First-principles data

LAK on r²SCAN geometries predicts that an In atom (neighbours O at 1.99, 2.05, 2.10 and 2.14 Å; nearest metal In at 3.16 Å; 4.4 Å from the defect) at an O vacancy (charge +1; the missing O was bonded to 2 In and 2 Zn; nearest metals In at 2.2 Å, Zn at 2.4 Å, In at 2.5 Å, Zn at 2.6 Å and Ga at 3.7 Å) in a-InGaZnO4 at a low density of 5.24 g/cm³ (remark: a learned potential made the glass; this form is never the stable one in HSE06) has a net s spin on the atom (in its PAW sphere) of 0.002 electrons, a net p spin on the atom (in its PAW sphere) of 0.001 electrons and a net d spin on the atom (in its PAW sphere) of 0.001 electrons.